Task: estimate the r²SCAN result for cubic Mg17Ga12 (I-43m, cubic).
Answer: shear modulus 21 GPa and Young's modulus 55 GPa